First-principles data

At the HSE06 hybrid DFT level, Hf3ZrNi4Ga2BiSb (C2) shows a density of 10.31 g/cm³, a mean distance to the nearest neighbour of 2.538 Å, a lattice constant a of 8.468 Å, a lattice constant b of 11.95 Å, a lattice constant c of 5.989 Å and a β of the conventional cell of 135.0 °. According to HSE06 hybrid DFT, Ba₂HgP₂ (Cmc2₁, no. 36) has a density of 5.832 g/cm³, a mean distance to the nearest neighbour of 2.865 Å, a lattice constant a of 4.469 Å, a lattice constant b of 17.25 Å, a lattice constant c of 7.938 Å and a mean distance from P to its 2 nearest neighbours of 2.784 Å. According to r2SCAN meta-GGA, MoWIr₂Rh₆Ni₆ (I-42m, no. 121) has a density of 13.11 g/cm³, a mean distance to the nearest neighbour of 2.619 Å, a lattice constant a of 5.243 Å, a lattice constant c of 15.06 Å, a mean distance from Mo to its 12 nearest neighbours of 2.645 Å and a mean distance from W to its 12 nearest neighbours of 2.642 Å. According to r2SCAN meta-GGA, Pt₄NiAlCo₄ (Cmmm, no. 65) has a density of 13.97 g/cm³, a mean distance to the nearest neighbour of 2.603 Å, a lattice constant a of 3.690 Å, a lattice constant b of 19.19 Å, a lattice constant c of 3.697 Å and a mean distance from Al to its 14 nearest neighbours of 2.777 Å.